Q: What does one-shot HSE06 on r2SCAN+rVV10 orbitals and geometries give for a free-standing (010)-cut slab of Pbca TiO2 (brookite) containing 4 layers of metal atoms (indexed on a 9.2 × 5.4 × 5.1 Å cell, bare) (remark: this method missed its lab check; the k-mesh can miss a band edge)?
A: The average bulk-referenced IP of the two surfaces is 8.05 eV.

Q: What does LAK on r2SCAN geometries give for an H atom (neighbours Ga at 1.58 Å (which has 3 O); nearest O at 2.57 and 2.71 Å) at interstitial H (charge -1; as H on metal; nearest metals Ga at 1.6 Å, In at 2.5 Å, Zn at 3.3 Å, Zn at 3.3 Å and In at 3.3 Å) in amorphous In-Ga-Zn oxide (In:Ga:Zn = 2:2:1) (remark: such values missed their lab check, which had only other elements; a learned potential made the glass; usually not the lowest form at this charge)?
A: The C_Q(²H) is 0.080 MHz and the quadrupole asymmetry parameter η is 0.05.

Task: estimate the transition-state theory on r2SCAN+rVV10 result for the etch step (*Si)SiF3 → *SiF + SiF2(g) (SiF2 leaving; once the site has reacted with 2 HF) on Si(111), with one H on each top Si atom (1.15 nm² cell) (remark: this method missed its lab check on barriers).
Answer: log10 of the rate constant for crossing the barrier (in s⁻¹) at 25 °C -27.2, log10 of the rate constant for crossing the barrier (in s⁻¹) at 250 °C -9.7 and log10 of the rate constant for crossing the barrier (in s⁻¹) at 600 °C -0.3

Task: estimate the r2SCAN with semicore states result for a Ga atom (bonded to 4 O at 1.81 to 1.84 Å) in amorphous InGaZnO4 (cooled at 3 K/ps) (defect-free, quenched sample 7) (remark: such values missed their lab check; a learned potential made the glass).
Answer: ⁷¹Ga quadrupole coupling C_Q (eQV_zz/h) -6.2 MHz

Q: What does LAK on r2SCAN geometries give for an O atom (bonded to 3 In and 1 Zn; 3.89 Å from the defect) at an O vacancy holding one H (charge +1; as H on metal; the missing O was bonded to 2 In and 2 Zn; nearest metals Zn at 1.8 Å, In at 2.2 Å, In at 2.4 Å, Zn at 2.6 Å and Zn at 3.0 Å) in amorphous oxide of In and Zn in the atomic ratio 1:3 (remark: such values missed their lab check; a learned potential made the glass; the sign means little, as η is near 1)?
A: The ¹⁷O quadrupole coupling C_Q (eQV_zz/h) is 1.69 MHz.

Q: What does r2SCAN+rVV10 give for a full inhibitor layer of HCOOH (bound by HCOOH + OH* → CHO2* + H2O) on amorphous SiO2 film surface with an areal OH density of 4.1/nm² (1.45 nm² cell, 4.1 molecules per nm²) (remark: one patch of a glass that a learned potential made; the full layer is unfavourable at 200 °C and 100 Pa; the slab has a lower form)?
A: The largest gap diameter with the least tightly bound molecule missing is 4.8 angstrom, the projected vdW area of the molecules per unit surface area, overlaps counted once is 0.53, the maximum pinhole diameter is 4.7 angstrom and the mean thickness of the molecular layer, from the surface to each molecule's top atom is 1.2 angstrom.

Task: estimate the detailed balance with unit sticking on rev-vdW-DF2 result for AlHCl2 adsorbed on Ni(111) (remark: this method missed its lab check on binding energies; some starts fell apart, so it may be short-lived).
Answer: log10 of the thermal desorption rate constant k_des in s⁻¹ at 200 °C -1.3, log10 of the thermal desorption rate constant k_des in s⁻¹ at 300 °C 1.7 and log10 of the thermal desorption rate constant k_des in s⁻¹ at 400 °C 3.8

Task: estimate the rev-vdW-DF2 on r2SCAN+rVV10 geometries result for one hafnium atom on free-standing monolayer 1H-WS2 with oxygen in place of one sulfur of the upper face (remark: the same calculation in r2SCAN+rVV10 missed its lab check; a lower state that displaces an atom of the sheet isn't counted).
Answer: Eb at the lowest-energy site, relative to the free atom (positive = bound) 3.66 eV and energy of the lowest-energy site referenced to the adatom on the pristine sheet -1.64 eV

Q: What does transition-state theory on rev-vdW-DF2//r2SCAN+rVV10 (no better than guessing on published processes) give for the initial uptake of tetrakis(dimethylamido)hafnium after the inhibitor (dimethylamino)trimethylsilane (100 Pa; a layer with a one-molecule gap in each cell wherever it stays) on TiN(111) bearing a full monolayer of O on the next N sites, one third of them capped with H, vs. amorphous HfO2 at 6.7 OH/nm² (precursor at 10 Pa) (remark: this method missed its lab check on sticking probabilities; first steps on ideal surfaces, not a film's selectivity; one patch of a glass that a learned potential made; this approach missed its lab check on selectivity; uptake on HfO2 is rough; uptake on oxidised TiN is rough)?
A: The log₁₀(r(oxidised TiN)/r(HfO2)), T = 150 °C is 3.1 and the log₁₀(r(oxidised TiN)/r(HfO2)), T = 250 °C is 4.3.

Q: What does rev-vdW-DF2 give for Mg in place of one Cu atom 3.6 Å below the Cu(100) surface (remark: this method missed its lab check on pure metals)?
A: The Mg_Cu defect formation energy with chemical potentials from solid Mg and solid Cu is -0.14 eV and the ΔE_seg (this site minus the equivalent site at 5.4 Å depth) is -0.01 eV.

Task: estimate the DD-PBE0 on r2SCAN geometries result for an extra Ni atom in amorphous CaMgSi2O6 (charge -1, Fermi level at mid-gap, mean over cells' lowest sites) (remark: not checked against measurements; a learned potential made the glass).
Answer: solution energy relative to a free Ni atom 0.85 eV

Task: estimate the DFT-LDA result for wurtzite-type GaN with lithium substituted on 12.5% and zirconium on 25% of the cation sites (stress-free, one quasi-random Ga30Zr12Li6N48 cell) (remark: not checked against measurements).
Answer: k_t² 20.3 %

Q: What does ωB97M-V//ωB97X-D3(BJ) give for BI(g) + e⁻ → B⁻(g) + I(g) (remark: not checked against measurements)?
A: The reaction threshold energy from thermochemistry at 0 K is 3.03 eV.

Task: estimate the HSE06 on r2SCAN geometries result for Zn_Ge at the 30° Shockley partial in Ge (Fd-3m) (Burgers vector 1/6⟨112⟩, line along ⟨110⟩, glide plane (111), core structure: glide set, with its core atoms paired along the line, one defect per 16.1 Å of line) (remark: the same calculation in r2SCAN missed its lab check in Si; an electronic state is unsure).
Answer: Eb to the dislocation (q = -2, Eb > 0 attractive) 0.41 eV

Q: What does rev-vdW-DF2//r2SCAN+rVV10 give for the reaction O-H* + Hf(NMe2)4 → O-Hf(NMe2)3* + HNMe2 (Hf(NMe2)4 = tetrakis(dimethylamido)hafnium) at a full inhibitor layer of ethanol (bound by EtOH + OH* → C2H5O* + H2O; 3.4 per nm²), less one molecule per cell, on amorphous MoO3 with 4.1 OH per nm² (a model of molybdenum's native oxide) (1.46 nm² cell) (remark: not checked against measurements; a structure isn't fully relaxed; from a constrained structure, not a true saddle; may be too low, as electrons probably enter the slab's coarsely sampled conduction band; one patch of a glass that a learned potential made; the true top may be higher)?
A: The transition-state level, with the zero of energy at the separated reactants is -1.64 eV.

Q: What does harmonic transition-state theory on rev-vdW-DF2 give for WOCl2* → WOCl* + Cl* on the Si-terminated tetragonal WSi2(112) surface (remark: this method missed its lab check on barriers)?
A: The log10(kf/s⁻¹) at 200 °C is 11.6, the log10(kf/s⁻¹) at 300 °C is 11.8, the log10(kf/s⁻¹) at 400 °C is 12.0 and the log10 of the backward rate constant in site⁻¹ s⁻¹ at 300 °C and unit coverages is 2.6.